{"compound": "loss of one O atom from adsorbed HCO to the Ir(100) surface, leaving CH* and O*", "method": "optB88-vdW//rev-vdW-DF2", "remark": "not checked against measurements", "reaction energy (each species adsorbed separately) [eV]": -0.23}
{"compound": "amorphous In-Ga-Zn oxide (In:Ga:Zn = 5:1:3)", "system": "Zn atom (bonded to 4 O; 3.93 Å from the defect) at an O vacancy with one H 2.4 Å away (charge -1; as H on metal; the missing O was bonded to 2 In, 1 Ga and 1 Zn; the metals nearest to the vacant site are In at 1.5 Å, In at 1.8 Å, Zn at 2.6 Å, Ga at 2.9 Å and Zn at 3.7 Å)", "method": "LAK on r2SCAN geometries", "remark": "such values missed their lab check; a learned potential made the glass; it may ionize in a larger cell; metals trap two of the electrons, and in HSE06 such forms are almost never as stable as charge +1", "quadrupole coupling C_Q of ⁶⁷Zn [MHz]": -18.6}
{"compound": "Zr atom occupying an W site in amorphous Ru46W28N26", "system": "unweighted average over sites", "method": "PBEsol on r2SCAN geometries", "remark": "not checked against measurements; a learned potential made the glass; only 2 sites gave a value; sites were chosen for an easy hop of the host's atom", "binding energy to a neighbouring W vacancy (positive if they attract) [eV]": -0.17, "barrier to hop into a neighbouring W vacancy [eV]": 0.67, "activation energy of the vacancy hop relative to W's own (barrier difference less binding) [eV]": -0.45}
{"compound": "amorphous In-Ga-Zn oxide (In:Ga:Zn = 3:2:1)", "system": "O atom (bonded to 3 In and 1 Zn; 3.17 Å from the defect) at an O vacancy holding one H (charge +1; as H on metal; the missing O was bonded to 2 In and 1 Ga; nearest metals Ga at 1.8 Å, In at 2.2 Å, In at 2.3 Å, In at 3.6 Å and Ga at 3.7 Å)", "method": "HSE06 on r2SCAN geometries", "remark": "such values missed their lab check; a learned potential made the glass", "quadrupole coupling C_Q of ¹⁷O [MHz]": -3.61}